r²SCAN+rVV10 predicts that Ti substituting for V in V2Ru3 in I4/mmm (1 in 10) has a substitution energy of -0.8 eV.

DFT (r2SCAN) predicts that germanium on the antimony site (site 2 of 2) in GaAlPSb in Pm, #6 (1 in 8) (remark: doubtful) has a substitution energy of 0.7 eV.

DFT (PBEsol) gives Sc substituting for Al (site 2 of 3) in FeAl6 in Cmcm (1 in 24) a substitution energy of -0.5 eV.

DFT-LDA predicts that carbon on the nitrogen site (next to 6 Sc) in ZrSc₃N₄ in Pm3̄m, #221 (1 in 16) (remark: doubtful: it includes the strain energy of another functional's geometry) has a substitution energy of 4.0 eV.

r²SCAN+D3(BJ)-ATM predicts that barium on the lanthanum site in La₂Pt₃GaSi₄ in C222, #21 (1 in 6) (remark: doubtful: it includes the strain energy of another functional's geometry) has a substitution energy of 1.7 eV.

DFT (PBEsol) gives calcium on the barium site in cubic barium fluoride in Fm3̄m, #225 (1 in 8) a substitution energy of 0.4 eV.

SCAN+rVV10 predicts that hafnium on the scandium site (site 3 of 4) in Sc₅Ga₃ in C2/m, #12 (1 in 20) (remark: doubtful: it includes the strain energy of another functional's geometry) has a substitution energy of 0.4 eV.

optB88-vdW predicts that vanadium on the titanium site in TiMoGe₄ in C2/m, #12 (1 in 6) (remark: doubtful: it includes the strain energy of another functional's geometry) has a substitution energy of 0.7 eV.

PET-OMAD-S (machine-learned potential) gives titanium on the silicon site in fluorite-type cobalt disilicide in Fm3̄m, #225 (1 in 16) a substitution energy of 0.0 eV.

hybrid DFT (HSE06) gives arsenic on the tin site in K₂TiSnO₆ in P4mm, #99 (1 in 4) (remark: doubtful: the cell isn't fully relaxed) a substitution energy of -1.7 eV.

DFT (PBEsol) gives thallium on the cesium site in CsHIF₇ in P1̄, #2 (1 in 4) a substitution energy of 2.7 eV.

DFT (PBEsol) gives Al substituting for Cd in Pb2CdSn3S6 in P-1 (1 in 4) (remark: doubtful) a substitution energy of -0.5 eV.